DFT results

DFT-HSE06 gives interstitial O near the interface of SiO2 with the ±c faces of 4H-SiC (2.0 Å into the amorphous SiO2 from interface 2, the C face, (000-1), of 4H-SiC against SiO2, bonded to 1 O + 1 Si at charge 0, bonded to 2 Si at charge -2) (remark: one site in one model; its rebonding leaves an atom further out short of a bond; not converged with the cell's size; its depth differs with its charge; this method missed its lab check) a (-1/-2) charge transition level above the VBM of 4H-SiC of 2.21 eV, an ε(-1/-2) relative to the conduction band minimum of 4H-SiC, measured downward of 0.93 eV, a -1/-2 trap level above the valence band edge of amorphous SiO2 of 4.48 eV and an Ec − E(-1/-2), amorphous SiO2 of 2.99 eV.